First-principles data

When a Zn atom (bonded to 4 O at 1.95 to 2.06 Å) in InGaZnO$_{4}$ quenched into the amorphous state at 3 K ps⁻¹ (quenched, defect-free, sample ID 7) is calculated with DFT-r2SCAN (remark: such values missed their lab check; a learned potential made the glass), the nuclear quadrupole coupling constant C_Q of ⁶⁷Zn is 28.5 MHz and the asymmetry parameter of the nuclear quadrupole interaction is 0.35.